Computed values

The (100) surface of Cr3Rh4 in I4/mmm (5.3 Å film) was studied in HSE (remark: doubtful: the cells may differ in a second way, such as a distortion that only some of them made, so their differences needn't come from the stated change), where its work function φ equals 4.72 eV. The (0001) facet of Ga1 Rh1 Zn2 in P6_3/mmc (7.9 Å film) was studied in HSE, where its work function φ equals 4.17 eV. Within r²SCAN, the (001) surface of CaIn3Bi2 in C2/c (8.9 Å film) (remark: doubtful: the cells may differ in a second way, such as a distortion that only some of them made, so their differences needn't come from the stated change) is found to have a work function φ of 3.93 eV. The (010) facet of Ta1 W1 in P-1 (10.5 Å film) was studied in GGA-PBEsol, where its work function φ equals 4.23 eV. The (001) facet of Al1 Cu1 Ni1 in Cmcm (9.5 Å film) was studied in DFT-LDA, where its work function φ equals 4.91 eV. Within optB88-vdW, the (100) facet of Ag1 Ba1 Ga1 Mg2 in I4mm (7.0 Å film) is found to have a work function φ of 3.32 eV. Within GGA-PBEsol, the (100) facet of Ir1 O1 Y3 in Cmcm (5.5 Å film) is found to have a work function φ of 3.17 eV. Within r²SCAN, the (100) facet of Ge6 Mo1 V1 W1 in Fmm2 (7.0 Å film) is found to have a work function φ of 4.21 eV. Within r²SCAN, a (110) film of Ag1 Cu1 La2 (about 8 Å thick, with Li for the outermost Ag) is found to have a work function φ of 3.07 eV. The (010) facet of Al2 Ge2 Sr3 in Immm (12.0 Å film) was studied in HISS, where its work function φ equals 3.36 eV. The (100) facet of beta-TiCu4 (8.9 Å film) was studied in r²SCAN, where its work function φ equals 4.32 eV. The (010) facet of Au1 Ni3 Sn3 in Cm (8.0 Å film) was studied in EV93, where its work function φ equals 3.95 eV. The (100) facet of Ge1 Zr2 in P4/nmm (9.8 Å film) was studied in BEEF-vdW, where its work function φ equals 3.82 eV. The neutral S vacancy (next to 2 Mo and 1 V) in a sheet of Mo1 S4 V1 (36-atom cell) was studied in N12, where its work function φ equals 5.62 eV. The (10-10) facet of Ga3 Ru1 Zr2 in P6_3/mmc (4.5 Å film) was studied in vdW-DF3-opt2, where its work function φ equals 3.74 eV. The (11-20) facet of N4 Nb2 W1 Zr1 in P3m1 (7.4 Å film) was studied in r²SCAN+SOC, where its work function φ equals 3.88 eV. The (001) facet of Co5 Ir2 in C2/m (11.2 Å film) was studied in r²SCAN, where its work function φ equals 4.69 eV. The (010) facet of Co1 Cu2 Sc3 in Cmmm (13.4 Å film) was studied in GGA-PBEsol, where its work function φ equals 3.56 eV. Within MS1, the (10-10) facet of Au3 V1 in P6_3/mmc (9.9 Å film) (remark: not the ground state) is found to have a work function φ of 4.89 eV. Within r²SCAN, the (010) surface of NiAuZn3 in P21/m (5.5 Å film) is found to have a work function φ of 4.46 eV. Within r²SCAN, the (001) facet of Mo1 W2 in Cmcm (4.5 Å film) is found to have a work function φ of 4.54 eV. The (11-20) facet of Co3 Rh1 Ru3 in R3m (6.5 Å film) was studied in GGA-PBEsol, where its work function φ equals 4.58 eV. A (101) film of Ga1 Mg4 Sn1 (about 11 Å thick ({111} on the underlying cubic axes)) was studied in HSE, where its work function φ equals 3.74 eV. Within r²SCAN+rVV10, the (001) surface of HfNbSn in I4/mmm (15.2 Å film) is found to have a work function φ of 3.80 eV. Within rev-vdW-DF2, the (001) facet of Ba2 Pb1 in Pnma (10.6 Å film) is found to have a work function φ of 2.20 eV. Within HISS, the (010) facet of Hf3 Mo2 Pd1 in Cmmm (6.9 Å film) is found to have a work function φ of 4.67 eV. Within GGA-PBEsol, a (110) film of Cu1 Ga1 Y2 (about 7 Å thick, with In for the outermost Ga) is found to have a work function φ of 3.89 eV. The (11-20) surface of Ti4NiGaN2 in P-6m2 (7.4 Å film) was studied in r²SCAN+rVV10, where its work function φ equals 3.31 eV. The (110) facet of Fe4 Ni1 Pt3 in P4/mmm (9.4 Å film) was studied in HSE, where its work function φ equals 4.64 eV. Within HSE12s, a (10-10) film of Al1 Co3 Sc2 (about 9 Å thick (on the ordered crystal's own axes)) (remark: doubtful) is found to have a work function φ of 3.20 eV. Within HSE06+D3(BJ), a sheet of Pt2 S3 Se3 Ta1 in Cm (1 layer) (remark: doubtful) is found to have a work function φ of 4.68 eV. The (0001) facet of Fe4 Ni1 in R-3m (10.0 Å film) was studied in r²SCAN+rVV10, where its work function φ equals 4.85 eV.